[LAK on r²SCAN geometries] amorphous InGaZnO4 (cooled at 270 K/ps), In atom (neighbours O at 2.04, 2.08, 2.09, 2.12 and 2.21 Å; nearest metal Zn at 2.92 Å; 3.35 Å from the defect) at interstitial H (charge 0; as H on metal; nearest metals Zn at 1.7 Å, Ga at 2.4 Å, Zn at 2.5 Å, Ga at 2.8 Å and In at 3.0 Å) (remark: a learned potential made the glass; the structure isn't a minimum in HSE06; the isotropic part lacks core polarization; this form is never the stable one in HSE06): ¹¹⁵In Fermi contact hyperfine coupling = -61.4 MHz, principal ¹¹⁵In hyperfine coupling constant of least magnitude = -58.5 MHz, ¹¹⁵In A-tensor principal value (middle by absolute value) = -61.8 MHz, ¹¹⁵In hyperfine interaction along the principal axis of strongest coupling = -63.8 MHz